Simulation summary

crystal  symmetry  system  theory  remark  result
(0001) facet of LaF3  -  ligand transfer F* + Al(CH3)3 → CH3* + AlF(CH3)2, which hands CH3 to a top La atom (originally bonded to 9 F), 1.33 nm² surface cell  RPBE//r²SCAN+rVV10  r2SCAN+rVV10 missed its lab check on barriers; a higher saddle may lie on the way; a lower path may exist  reaction barrier with respect to the adsorbed reactant 1.50 eV; relative energy of the transition state, with the separated reactants as zero 1.31 eV; Ea,rev (from the adsorbed products) 0.46 eV
8-formula-unit anatase TiO2 cell containing 1 Dy_Ti and 1 F_O  -  configuration: lowest energy found, stress: zero, space group: Cm, axes: ideal anatase with a ≤ b  LDA  not checked against measurements; the anatase cell is probably only metastable; the cell is polar, so this may be a frozen ferroelectric's response; includes local shifts around the defects  ionic polarisation (point-charge model, formal valences) 5.8 μC/cm2
monoclinic HfO2  P21/c  interstitial C, net spin 1 μB at charge -3 and 0 μB at charge -4, in a metastable form at charge -3  DD-r²SCAN  one charge is never the lowest (negative U); the same atoms are lower as another defect; an unsure charge correction; such values missed their lab check  emission FWHM at 0 K for electron capture in charge state -3 0.52 eV
F impurity at the Sigma 3 (111) symmetric tilt boundary about [1-10] in bcc Mo  -  1 solute atom per 0.69 nm²  r2SCAN  this method missed its lab check  E_seg at the most favorable segregation site, relative to a substitutional site in bulk Mo (negative if bound) -2.43 eV